According to DFT (PBE), Zr3Sn3N8 (R-3m) has an average volume per atom of 13.6 Å^3/atom.

According to GFN1-xTB (tight binding), InGa2AlAs4 (R3m) (-3% uniaxial strain along [0001]) has an average volume per atom of 23.4 Å^3/atom.

At the GFN1-xTB (tight binding) level, TiSi$_{6}$C$_{7}$ (#160) (uniaxial strain ε = -0.75% along [0001]) shows an average volume per atom of 11.2 Å^3/atom.

According to GFN1-xTB (tight binding), ordered Sn$_{0.125}$Ge$_{0.875}$ (#38) (uniaxial strain ε = +2% along [100]) has a near-Fermi-level density of states (DOS, window half-width ≈ 0.2 eV) of 0.038 states/eV per atom, a strain energy of 2.396 meV per atom and an axial stress under uniaxial loading (tensile positive) of 1.409 GPa.

According to DFT (PBEsol), GaInPSb (#25) (-2.4% (001) biaxial strain) (remark: without LO-TO splitting) has a highest phonon wavenumber at q = 0 (without LO–TO splitting) of 318 cm⁻¹.

According to HSEsol, a nanosheet of SnSe$_{2}$ has an ionisation energy of 6.19 eV.

According to DFT (PBEsol), ordered Hf$_{0.5}$Zr$_{0.5}$O$_{2}$ (#115) (under an applied pressure of 12 GPa) has a lowest optical phonon frequency at Γ (imaginary shown as negative) of 132.1 cm⁻¹.

At the MACE-MPA-0 (machine-learned potential) level, one-dimensional long-period superstructure Cu$_{3}$Pd (#123) (strained +1.8% in shear between [001] and [100]) shows a strain energy of 1.081 meV per atom and a shear stress σ$_{s}$ of 1.491 GPa.

According to DFT (PBE), CsKWF6 (F-43m) has a near-Fermi-level density of states (DOS, window half-width ≈ 0.2 eV) of 1.630 states/eV per atom.

According to r2SCAN meta-GGA, ordered In$_{0.8}$Ga$_{0.2}$As (#44) (strained +0.75% in shear between [010] and [100]) has a nearest-neighbor distance averaged over all atoms of 2.569 Å, a minimum first-shell distance around Ga of 2.463 Å and a maximum first-shell Ga–neighbour separation r$_{max}$ of 2.521 Å.

According to DFT-LDA, BiLaO$_{3}$ (#161) (uniaxial strain ε = +2% along [0001]) has an average volume per atom of 16.6 Å^3/atom.

At the DFT (PBEsol) level, PbCsI$_{3}$ (#221) shows an electron band mass of 0.15 m0.

According to DFT (PBE), SnIn$_{5}$ (#155) has an average volume per atom of 27.8 Å^3/atom.

When SiC (F-43m) is measured, the band gap is 2.36 eV (3C, approximate). According to HSE06 hybrid DFT, 3C-SiC (#216) has a computed bandgap of 2.25 eV.

According to DFT-LDA, Hg2PCl (P3m1) has a ΔE$_{f}$ of -0.18 eV per atom.

At the DFT (PBEsol) level, a sheet of WPtS4 shows a near-Fermi-level density of states (DOS, window half-width ≈ 0.2 eV) of 0.459 states/eV per atom.